Simulation summary

Calculations on a 2D sheet of niobium molybdenum telluride NbMoTe4 with optB88-vdW yield a density of electronic states g(E) within roughly 0.2 eV on either side of the Fermi level of 0.503 states/eV per atom.
With DFT-PBEsol, we obtain for Ti4GeC2Se (P-6m2) a calculated electronic band gap of 0.0 eV.
Calculations on the barium nickel bismuth oxide Ba4NiBiO8 (Cmmm) with DFT-r2SCAN yield a unit-cell edge length a of 5.818 Å, a length of lattice vector b of 13.29 Å, a c-axis length of 5.800 Å, a theoretical density of 6.998 g/cc, a mean nearest-neighbour distance of 2.205 Å and a minimum first-shell distance around O of 1.962 Å.
With DFT-r2SCAN, we obtain for the magnesium mercury beryllium selenide MgHg2Be2Se5 (I-4m2) a calculated lowest direct bandgap of 1.206 eV.